HSE06 predicts that VZnCd2Pb3 (#12) (remark: not the ground state) has a total magnetic moment per atom of 0.46 μB per atom. vdW-DF2 gives ReFe2Si3 (#65) a total magnetic moment per atom of 0.57 μB per atom. PBEsol gives FeCo2Pt (#123) a total magnetic moment per atom of 1.59 μB per atom. r2SCAN gives Mg2Y2MnS6 (#12) (at the lattice parameters of Mg2Sc2MnS6) a total magnetic moment per atom of 0.45 μB per atom.